Computed values

| crystal | space group | system | functional | result | lab value |
|---|---|---|---|---|---|
| Zr6GeSb2 | P-62m | (10-10) surface, 19.5 Å film | BEEF-vdW | workfunction 3.9 eV | - |
| HfZr4CN4 | Imm2 | (010) surface, 4.6 Å film | HSE06 hybrid DFT | workfunction 2.6 eV | - |
| B4CO4 | I-4, tetragonal | (110) surface plane, 8.1 Å film | MVS | ionization potential (IP) 7.3 eV | - |
| chalcopyrite AgAlS2 | I-42d | Sc substituting for Al, 25% Sc | r2SCAN meta-GGA | calculated maximum gap around the Fermi energy 2.449 eV; calculated HOMO-LUMO gap 2.449 eV | undoped AgAlS2 (chalcopyrite, I-42d): band gap = 3.13 eV |